DFT results

We ran r2SCAN+rVV10 on a-SiO2–TiO2 (89 mol% SiO2, 11 mol% TiO2) (remark: a learned potential made the glass) and found that its electronic dielectric constant is 2.36 and its static permittivity ε_s is 4.47. When Co75Ta5B20 metallic glass (at.%) is calculated with DFT (r2SCAN) (remark: a learned potential made the glass), the phonon heat capacity C_v(500 K) in the harmonic approximation is 0.425 J/(g K) and the phonon heat capacity C_v(600 K) in the harmonic approximation is 0.432 J/(g K).